Q: What does r2SCAN give for an O atom (of a hydroxyl; neighbours Ga at 1.98 Å (which has 5 O), In at 2.20 Å (6 O), Zn at 2.30 Å (5 O); H at 0.969 Å; 0.97 Å from the defect) at interstitial H (charge +1; as a hydroxyl; nearest metals Zn at 2.5 Å, Ga at 2.5 Å, In at 2.6 Å, Zn at 2.6 Å and In at 2.9 Å) in InGaZnO$_{4}$ in the amorphous phase (remark: such values missed their lab check; a learned potential made the glass; includes a lasting rearrangement of the glass)?
A: The ¹⁷O C_Q is -6.16 MHz and the EFG tensor asymmetry is 0.55.